Simulation summary

We ran r2SCAN+rVV10 on the reaction Cl* + H* → HCl(g) (recombinative desorption) at two neighbouring rebonded atoms at a step's foot (Ge-Cl and Ge-H) on otherwise Cl-terminated Si(001)-(2×1) with rebonded SB steps (4.73 nm² cell) (remark: the saddle may be that of another motion) and found that its ZPE correction to E_a is -0.03 eV.
We ran r2SCAN+rVV10 on the reaction Hf-O-H* + HfCl4 → Hf-O-HfCl3* + HCl (next cycle's ligand exchange; following O-H* + HfCl4 → O-HfCl3* + HCl and then O-HfCl3* + H2O → O-HfCl2(OH)* + HCl and then O-HfCl2(OH)* + H2O → O-HfCl(OH)2* + HCl and then O-HfCl(OH)2* + H2O → O-Hf(OH)3* + HCl; the grafted Hf is bonded to one O and one OH of the surface) on hydroxylated (101) surface of α-cristobalite SiO2, 4.9 OH nm⁻², all single silanols (1.63 nm² cell) and found that its ZPE shift of the forward reaction barrier, from the adsorbed state is -0.12 eV, its difference in zero-point energy between the transition state and the separated reactants is -0.09 eV, its zero-point energy correction to the adsorption energy before reaction is 0.04 eV and its ΔE_ZPE of the overall reaction, from separated reactants to separated products is -0.11 eV.
When the reaction H* + H* → H2(g) (recombinative desorption) at the two atoms of one dimer (Si-H and Si-H) on otherwise bare Si(001)-(2×1) strained −3.0% in plane (2.22 nm² cell) is calculated with r2SCAN+rVV10, the ZPE correction to E_a is -0.10 eV and the ZPE correction to the reaction energy, with separated products as the final state is -0.16 eV.
When the etch step (*N)SiF3 + H(g) → *NH + SiF3(g) (H• breaking the last Si-N back bond, from the N side; once the site has reacted with 2 HF) on amorphous Si3N4 with 4.3 F and 4.3 NH per nm² (at a site with one Si that starts bonded to F at 1.57, F at 1.58, F at 1.58 and N at 1.67 Å, whose 1.67 Å bond breaks, 1.16 nm² cell) is calculated with r2SCAN+rVV10 (remark: one patch of a glass that a learned potential made; one site of one small amorphous model; the surface is metastable, as it has a lower form), the zero-point energy term ΔZPE in the reaction barrier from the adsorbed state is 0.06 eV, the zero-point correction to the barrier measured from the separated reactants is 0.09 eV and the ZPE correction to the reactant adsorption energy is 0.03 eV.